First-principles data

Formula & Space group & Case & Method & Remark & E$_{form}$ [eV] \\
\hline
KAgCO$_3$ & Pcca & neutral vacancy on the C sublattice (V$_{C}$), pure-element reservoirs, 24-atom supercell & MACE-MPA-0 (machine-learned potential) & - & 7.6 \\
NbPd14Ag & P4/mmm & neutral Nb-on-Pd antisite (site 5 of 5), 32-atom cell, from the pure elements & HSE06 & doubtful: it includes the strain energy of another functional's geometry & -2.2 \\
Ca$_2$InBi$_5$ & I4/mmm & neutral Ca-on-Bi antisite (Ca$_{Bi}$) (next to 6 Bi, 4 Ca and 2 In), pure-element reservoirs, 32-atom supercell & SevenNet-0 (machine-learned potential) & - & -1.2 \\
TiSn$_4$Se$_{10}$ & P$\bar{3}$m1 & neutral vacancy on the Sn sublattice (V$_{Sn}$) (site 1 of 2), pure-element reservoirs, 45-atom supercell & PET-OMat-S (machine-learned potential) & doubtful: it includes the strain energy of another functional's geometry & 4.3 \\
W$_2$SSe$_3$ & Imm2 & neutral Li interstitial defect (Li$_{i}$), pure-element reservoirs, 24-atom supercell & MACE-MPA-0 (machine-learned potential) & doubtful: it includes the strain energy of another functional's geometry & -0.9 \\
YZr$_3$Al$_8$ & R3m & neutral vacancy on the Al sublattice (V$_{Al}$) (site 4 of 4), pure-element reservoirs, 36-atom supercell & r2SCAN & - & 2.3 \\
Pb$_7$SnSe$_3$Te$_5$ & P1 & neutral Se-on-Pb antisite (Se$_{Pb}$) (site 5 of 7), pure-element reservoirs, 32-atom supercell & HSE06 & doubtful: it includes the strain energy of another functional's geometry & 2.1 \\
Ag$_3$VSe$_4$ & P$\bar{4}$3m & neutral Ag self-interstitial (Ag$_{i}$), pure-element reservoirs, 32-atom supercell & PBEsol & - & 0.8 \\
LiPdH & P4/mmm & neutral O interstitial defect (O$_{i}$), pure-element reservoirs, 48-atom supercell & HSE06 & doubtful: it includes the strain energy of another functional's geometry & -2.1 \\
Pt$_2$NiAgCu$_8$ & P2/m & neutral Ni-on-Pt antisite (Ni$_{Pt}$), pure-element reservoirs, 24-atom supercell & PBEsol & - & 0.6 \\
HfZr$_6$In & P$\bar{6}$m2 & neutral Ne interstitial defect (Ne$_{i}$), pure-element reservoirs, 24-atom supercell & PET-OMAD-S (machine-learned potential) & - & 4.7 \\
BaAu$_2$Ga$_2$ & P4/nmm & neutral vacancy on the Ga sublattice (V$_{Ga}$) (5-fold site), pure-element reservoirs, 40-atom supercell & HSE06 & doubtful: it includes the strain energy of another functional's geometry & 0.8 \\
HfRe$_3$S$_4$Te$_4$ & R3m & neutral Hf self-interstitial (Hf$_{i}$), pure-element reservoirs, 24-atom supercell & r2SCAN & - & 0.0 \\
BaYCo$_4$P$_4$ & P4/mmm & neutral N interstitial defect (N$_{i}$), pure-element reservoirs, 40-atom supercell & HSE06 & doubtful: it includes the strain energy of another functional's geometry & -2.3 \\
HfZrCTe & P63mc & neutral Te-on-Hf antisite, 32-atom cell, from the pure elements & MS-PBEl & doubtful: it includes the strain energy of another functional's geometry & 5.3 \\
TiSn3S6Se2 & P3m1 & neutral Li interstitial, 36-atom cell, from the pure elements & r2SCAN+D3(BJ)-ATM & doubtful & -2.1 \\
Ta2Ir2Au & P4/mbm & neutral Au vacancy, 30-atom cell, from the pure elements & PET-MAD-S 1.6 (machine-learned potential) & - & 1.8 \\
Ba2CdSe2F2 & P-4m2 & neutral Se vacancy, 28-atom cell, from the pure elements & HSE06 & doubtful: it includes the strain energy of another functional's geometry & 3.3 \\
LuBiO$_4$ & C2/c & neutral vacancy on the Lu sublattice (V$_{Lu}$), pure-element reservoirs, 24-atom supercell & revTPSS & doubtful: it includes the strain energy of another functional's geometry & 14.5 \\
In4Ga3P3As4 & Cm & neutral P-on-Ga antisite (site 1 of 3), 42-atom cell, from the pure elements & r2SCAN & - & 2.6 \\
RhCu & I4$_1$/amd & neutral Cu-on-Rh antisite (Cu$_{Rh}$), 32-atom supercell, Cu-rich conditions & BEEF-vdW & doubtful: it includes the strain energy of another functional's geometry & 0.0 \\
Ca$_4$Mg$_3$ & R$\bar{3}$ & neutral Ca-on-Mg antisite (Ca$_{Mg}$), 28-atom supercell, Ca-rich conditions & SCAN+rVV10 & doubtful: it includes the strain energy of another functional's geometry & 0.2 \\
NiAgCu$_4$Al$_2$ & R3m & neutral Al-on-Ni antisite (Al$_{Ni}$), pure-element reservoirs, 32-atom supercell & SevenNet-l3i5 (machine-learned potential) & - & 0.0 \\
ZnIn$_5$Te$_8$ & C2 & neutral vacancy on the Te sublattice (V$_{Te}$) (site 4 of 4), pure-element reservoirs, 28-atom supercell & LDA & doubtful: it includes the strain energy of another functional's geometry & 1.1 \\
TaMoSSe$_3$ & P3m1 & neutral Ta self-interstitial (Ta$_{i}$), pure-element reservoirs, 48-atom supercell & optB88-vdW & doubtful: it includes the strain energy of another functional's geometry & 0.5 \\
Sn4BiTe5 & R-3m & neutral Bi-on-Te antisite (site 3 of 3), 30-atom cell, from the pure elements & HSE06 & doubtful: it includes the strain energy of another functional's geometry & 0.1 \\
RhPdNiAl & F$\bar{4}$3m & neutral Pd-on-Al antisite (Pd$_{Al}$), pure-element reservoirs, 32-atom supercell & PBEsol & - & 2.8 \\
PtPd$_3$ & I4/mmm & neutral C interstitial defect (C$_{i}$), 32-atom supercell, Pd-rich conditions & r2SCAN & - & 0.7 \\
PtPd4Cu3 & Pmma & neutral Cu vacancy (site 1 of 3), 32-atom cell, from the pure elements & LDA & doubtful: it includes the strain energy of another functional's geometry & 2.0 \\
Li2CdGe & Fm-3m & neutral Cd-on-Li antisite, 32-atom cell, from the pure elements & r2SCAN & doubtful & 0.9 \\
Sc$_5$AlN$_6$ & Cmmm & neutral vacancy on the Sc sublattice (V$_{Sc}$) (site 2 of 3), pure-element reservoirs, 24-atom supercell & r2SCAN & - & 9.9 \\
TiNb$_{14}$Al & P4/mmm & neutral Ti-on-Nb antisite (Ti$_{Nb}$) (site 2 of 5), pure-element reservoirs, 32-atom supercell & rev-vdW-DF2 & doubtful: it includes the strain energy of another functional's geometry & 0.0 \\